DFT results

Calculations on NF3 adsorbed on the bare a-InGaZnO4 surface (a = amorphous) (molecularly adsorbed at 0.86 per nm²) with r2SCAN+rVV10 (remark: not checked against measurements; one small patch, and a learned potential made the glass; at best metastable, as a reacted form is lower in r2SCAN+rVV10) yield an adsorption energy (negative if bound) of -0.50 eV.